Computed values

formula; symmetry; system; functional; result
Y3Pd2Sn3; P-62m; -; MACE-MPA-0 (machine-learned potential); minimum optical phonon frequency ω_min at the Γ point (imaginary modes negative) 74.40 cm⁻¹
AgNiPtO4; Imma; neutral vacancy on the Ag sublattice, simulation box of 28 atoms; PBEsol; "DOS within ~0.4 eV of E_F 0.273 states/eV per atom; spin polarization around the Fermi energy 64.98 %; net spin magnetisation per cell 3 μ_B; maximum local spin moment 0.623 μ_B"
In6BiSb2Se3; C2/m; -; r2SCAN; bulk modulus B_0 56 GPa
(101)-oriented Ba4SnP surface; P4/mmm; 13.7 Å thick film; PBEsol; electron work function 1.79 eV